Q: What does r2SCAN+rVV10 with HSE06 band edges give for monolayer antimonene on Ca2N (remark: the sheet didn't stay whole; this method failed a lab check: a barrier's change between two contacts, against spectra)?
A: The electron barrier is 0.582 eV and the hole barrier is 0.888 eV.

Q: What does r2SCAN+rVV10 give for ZnGa2Se4(100) [I-4] with a FePt(001) [P4/mmm] overlayer (remark: this method failed a lab check: work of separation)?
A: The work of separation is 1.92 J/m².

Task: estimate the r2SCAN+rVV10 with HSE06 band edges result for Ga2O3(0001) [R-3c] with an AlSb(111)B [F-43m] overlayer.
Answer: valence offset (film less substrate) 3.84 eV and conduction offset (film less substrate) 0.759 eV

Task: estimate the r2SCAN+rVV10 with HSE06 band edges result for Pna21 ZnCl2(100) on I4/mcm SrS2(100).
Answer: valence offset (film less substrate) -3.47 eV and conduction offset (film less substrate) -0.274 eV

Task: estimate the r2SCAN+rVV10 result for Pnma Ir3Si4(100) on Pnma SrHfO3(010).
Answer: shortest distance across 1.71 Å and interface dipole 2.17 eV

Task: estimate the r2SCAN+rVV10 with HSE06 band edges result for Ia-3d Gd3Ga5O12(110) on F-43m InP(110) (remark: 4f levels left out).
Answer: valence offset (film less substrate) -2.34 eV and conduction offset (film less substrate) 1.48 eV

Task: estimate the r2SCAN+rVV10 with HSE06 band edges result for SiO2(10-10) [P3_221] with a NiWO4(120) [P2/c] overlayer.
Answer: valence offset (film less substrate) 1.16 eV and conduction offset (film less substrate) -2.82 eV

Task: estimate the r2SCAN+rVV10 result for P63/mmc TaS2(0001) on Pa-3 PdSb2(111).
Answer: shortest distance across 2.44 Å and contact potential 1.66 eV

Q: What does r2SCAN+rVV10 give for Mg2Si(110) [Fm-3m] with a Lu2SiO5(20-1) [C2/c] overlayer, fit 2?
A: The work of separation is 1.26 J/m², the shortest distance across is 1.98 Å and the interface dipole is -0.913 eV.

Task: estimate the r2SCAN+rVV10 result for alpha-ThSi2-type LaSi2 (partner: Cu(111), face: (0 0 1)).
Answer: work of adhesion to Cu(111) by r2SCAN+rVV10 2.60 J/m², wetting ratio with Cu(111) by r2SCAN+rVV10 0.699 and energy of the interface with Cu(111) by r2SCAN+rVV10 0.39 J/m²

Q: What does r2SCAN+rVV10 with HSE06 band edges give for Cr(110) on an AlF3(11−20) substrate?
A: The electron barrier is 3.33 eV.

Q: What does r2SCAN+rVV10 give for CuBS2(110) [I-42d] with a CuAu3(100) [Pm-3m] overlayer (remark: this method failed a lab check: work of separation)?
A: The work of separation is 1.15 J/m².

Task: estimate the r2SCAN+rVV10 result for PtSi(011) [Pnma] with a Pd(111) [Fm-3m] overlayer, fit 3.
Answer: work of separation 3.65 J/m², shortest distance across 2.22 Å and contact potential 0.327 eV

Q: What does r2SCAN+rVV10 give for SrTe(100) [Fm-3m] with a Ti(0001) [P6_3/mmc] overlayer (remark: this method failed a lab check: work of separation)?
A: The work of separation is 1.28 J/m².

Task: estimate the r2SCAN+rVV10 result for B6As(10-11) [R-3m] with a LaS(100) [Fm-3m] overlayer (remark: this method failed a lab check: work of separation).
Answer: work of separation 1.74 J/m²

Task: estimate the r²SCAN result for amorphous SiO2/HfO2 with an oxide layer of 50% Al and 50% Ge (remark: a learned potential made the glass).
Answer: threshold shift 0.237 V, added thickness 2.35 Å and energy per cation from its crystalline oxide 0.337 eV